Computed values

When Zr3Pb4O10 in I4/mmm is calculated with HSE, the reflectance at 589 nm is 18.77 %, the optical constant n at 589 nm is 2.529, the imaginary part of the refractive index at 589 nm is 0.000, the optical constant n at 193 nm is 2.678 and the imaginary part of the refractive index at 193 nm is 1.531.
We ran SCAN on AlPtCoTa in F-43m and found that its reflectance at 589 nm is 43.08 %, its optical constant n at 589 nm is 4.185, its imaginary part of the refractive index at 589 nm is 1.589, its optical constant n at 193 nm is 2.210 and its imaginary part of the refractive index at 193 nm is 2.227.
We ran TASK on InHg2AuS4 in Cm and found that its reflectance at 589 nm is 21.71 %, its optical constant n at 589 nm is 2.659, its imaginary part of the refractive index at 589 nm is 0.444, its optical constant n at 193 nm is 2.213 and its imaginary part of the refractive index at 193 nm is 1.034.
When Co3GaAl2 in P4/mmm is calculated with GGA-PBEsol, the reflectance at 589 nm is 48.06 %, the optical constant n at 589 nm is 2.652, the imaginary part of the refractive index at 589 nm is 2.662, the optical constant n at 193 nm is 2.641 and the imaginary part of the refractive index at 193 nm is 2.497.
We ran r²SCAN on Zn8S3Se4Te in P4/mmm and found that its reflectance at 589 nm is 30.57 %, its optical constant n at 589 nm is 3.455, its imaginary part of the refractive index at 589 nm is 0.238, its optical constant n at 193 nm is 1.504 and its imaginary part of the refractive index at 193 nm is 2.119.
In the lab, unstrained Al4CO4 (orthorhombic) shows a refractive index of 1.985 (at 589 nm, least principal value). When aluminum tetraoxycarbide in Cmc2_1 ([010]–[100] shear strain: +4.5%) is calculated with G0W0+BSE, the reflectance at 589 nm is 8.763 % and the optical constant n at 589 nm is 1.841.
When L12 Ni3Pt ([110]–[001] shear strain: +1.2%) is calculated with r²SCAN, the reflectance at 589 nm is 69.33 %, the optical constant n at 589 nm is 2.508, the imaginary part of the refractive index at 589 nm is 4.517, the optical constant n at 193 nm is 1.332 and the imaginary part of the refractive index at 193 nm is 1.659.
We ran GGA-PBEsol on Ti3C in Cmcm and found that its reflectance at 589 nm is 50.07 %, its optical constant n at 589 nm is 3.350, its imaginary part of the refractive index at 589 nm is 2.813, its optical constant n at 193 nm is 1.426 and its imaginary part of the refractive index at 193 nm is 2.056.
When Al2Cu5 in I4/mmm (at 2.5 GPa) is calculated with GGA-PBEsol, the reflectance at 589 nm is 65.53 %, the optical constant n at 589 nm is 1.359, the imaginary part of the refractive index at 589 nm is 3.195, the optical constant n at 193 nm is 1.260 and the imaginary part of the refractive index at 193 nm is 1.948.
We ran DFT-LDA on CdI2-type silicon disulfide and found that its reflectance at 589 nm is 27.91 %, its optical constant n at 589 nm is 3.239, its imaginary part of the refractive index at 589 nm is 0.054, its optical constant n at 193 nm is 2.829, its imaginary part of the refractive index at 193 nm is 2.935 and its E_onset (α = 10 μm⁻¹) is 3.557 eV.
When Sn4CuLiNbHf in Pmm2 is calculated with optB86b-vdW, the reflectance at 589 nm is 56.62 %, the optical constant n at 589 nm is 3.593, the imaginary part of the refractive index at 589 nm is 3.470, the optical constant n at 193 nm is 0.958 and the imaginary part of the refractive index at 193 nm is 2.605.
We ran HSE06+BSE on Zn5MgSiO8 in Immm (at the lattice parameters of Zn5CdSiO8) and found that its reflectance at 589 nm is 11.71 % and its optical constant n at 589 nm is 2.041.
When Al6N3P2As in Pmm2 is calculated with r²SCAN, the reflectance at 589 nm is 20.11 %, the optical constant n at 589 nm is 2.359, the imaginary part of the refractive index at 589 nm is 0.727, the optical constant n at 193 nm is 2.143 and the imaginary part of the refractive index at 193 nm is 2.564.
We ran r²SCAN on Cu3Au-type SnPd3 (under biaxial strain of +3% in the (111) plane) and found that its reflectance at 589 nm is 68.99 %, its optical constant n at 589 nm is 2.834, its imaginary part of the refractive index at 589 nm is 4.675 and its imaginary part of the refractive index at 193 nm is 1.740.
We ran GGA-PBEsol on Mn3AuN in P-4m2 (+3% biaxial strain in the (110) plane, other dimensions held) and found that its reflectance at 589 nm is 52.44 %, its optical constant n at 589 nm is 3.444, its imaginary part of the refractive index at 589 nm is 3.035, its optical constant n at 193 nm is 1.356 and its imaginary part of the refractive index at 193 nm is 2.173.
We ran SG4 on Zn2Cd2MgO5 in C222_1 and found that its reflectance at 589 nm is 13.80 %, its optical constant n at 589 nm is 2.056, its imaginary part of the refractive index at 589 nm is 0.450, its optical constant n at 193 nm is 2.003 and its imaginary part of the refractive index at 193 nm is 0.630.
We ran GGA-PBEsol on InNi2 in Cmcm (uniaxial strain ε = +3% along [100]) and found that its reflectance at 589 nm is 54.29 %, its optical constant n at 589 nm is 1.894, its imaginary part of the refractive index at 589 nm is 2.863, its optical constant n at 193 nm is 1.234 and its imaginary part of the refractive index at 193 nm is 2.244.
When WZr2Si2 in P4/mbm ((001) biaxial strain, ε_∥ = +2.4%, ε_⊥ = 0) is calculated with TM, the reflectance at 589 nm is 50.90 %, the optical constant n at 589 nm is 3.543, the imaginary part of the refractive index at 589 nm is 2.868, the optical constant n at 193 nm is 2.143 and the imaginary part of the refractive index at 193 nm is 2.575.
We ran GGA-PBEsol on FeY2C in Immm (AFM stacking of FM (001) layers) and found that its reflectance at 589 nm is 45.56 %, its optical constant n at 589 nm is 2.006, its imaginary part of the refractive index at 589 nm is 2.388, its optical constant n at 193 nm is 1.406 and its imaginary part of the refractive index at 193 nm is 1.412.
When Hg2Cd2Se3Te in P3m1 is calculated with WC, the reflectance at 589 nm is 29.79 %, the optical constant n at 589 nm is 3.225, the imaginary part of the refractive index at 589 nm is 0.723, the optical constant n at 193 nm is 1.741 and the imaginary part of the refractive index at 193 nm is 1.896.
When HfZrGe2O8 in P-42m is calculated with DSH, the reflectance at 589 nm is 12.76 %, the optical constant n at 589 nm is 2.111, the imaginary part of the refractive index at 589 nm is 0.000, the optical constant n at 193 nm is 2.423 and the imaginary part of the refractive index at 193 nm is 0.312.
When Os2PO5 in I4_1/amd is calculated with GGA-PBEsol (remark: doubtful), the reflectance at 589 nm is 28.80 % and the optical constant n at 589 nm is 2.718.
When Hg2CdS3 in Cc is calculated with GGA-PBEsol, the reflectance at 589 nm is 27.54 %, the optical constant n at 589 nm is 3.048, the imaginary part of the refractive index at 589 nm is 0.664, the optical constant n at 193 nm is 2.006 and the imaginary part of the refractive index at 193 nm is 1.405.
We ran rev-vdW-DF2 on MoTaTi2S8 in Pmm2 and found that its reflectance at 589 nm is 32.18 %, its optical constant n at 589 nm is 3.355, its optical constant n at 193 nm is 1.558 and its imaginary part of the refractive index at 193 nm is 1.970.
We ran r²SCAN on Sn2MgSrSe4 in Cmmm (under biaxial strain of +1.5% in the (100) plane) and found that its reflectance at 589 nm is 48.03 %, its optical constant n at 589 nm is 3.968, its imaginary part of the refractive index at 589 nm is 2.420, its optical constant n at 193 nm is 1.506 and its imaginary part of the refractive index at 193 nm is 1.788.
When Bi3Cd4Cs in P4/mmm is calculated with r²SCAN, the reflectance at 589 nm is 48.77 %, the optical constant n at 589 nm is 3.991, the imaginary part of the refractive index at 589 nm is 2.501, the optical constant n at 193 nm is 0.536 and the imaginary part of the refractive index at 193 nm is 1.716.
When Ag5Al6 in Immm is calculated with GGA-PBEsol, the reflectance at 589 nm is 75.53 %, the optical constant n at 589 nm is 1.970, the imaginary part of the refractive index at 589 nm is 4.836, the optical constant n at 193 nm is 0.883 and the imaginary part of the refractive index at 193 nm is 1.462.
We ran r²SCAN on tantalum diarsenide in C2/m ([010]–[001] shear strain: +1.5%) and found that its reflectance at 589 nm is 47.14 %, its optical constant n at 589 nm is 4.684, its imaginary part of the refractive index at 589 nm is 1.771, its optical constant n at 193 nm is 1.794 and its imaginary part of the refractive index at 193 nm is 2.836.
When Ti2TaSi3C6 in P3m1 is calculated with r²SCAN, the reflectance at 589 nm is 35.50 %, the optical constant n at 589 nm is 3.782, the imaginary part of the refractive index at 589 nm is 0.766, the optical constant n at 193 nm is 1.837 and the imaginary part of the refractive index at 193 nm is 1.881.
When Pt4RhFe in Amm2 (at the lattice parameters of FeRhNi4) is calculated with r²SCAN, the reflectance at 589 nm is 72.15 %, the optical constant n at 589 nm is 3.190, the imaginary part of the refractive index at 589 nm is 5.317, the optical constant n at 193 nm is 1.228 and the imaginary part of the refractive index at 193 nm is 2.336.
When SrO4 in C2/c (+2.4% shear strain between [100] and [010]) is calculated with GGA-PBEsol, the reflectance at 589 nm is 81.38 %, the optical constant n at 589 nm is 0.060, the imaginary part of the refractive index at 589 nm is 0.411, the optical constant n at 193 nm is 1.690 and the imaginary part of the refractive index at 193 nm is 0.361.
When CuSrCa2O4 in Cmmm is calculated with r²SCAN, the reflectance at 589 nm is 7.269 %, the optical constant n at 589 nm is 1.734, the imaginary part of the refractive index at 589 nm is 0.071, the optical constant n at 193 nm is 2.013 and the imaginary part of the refractive index at 193 nm is 0.817.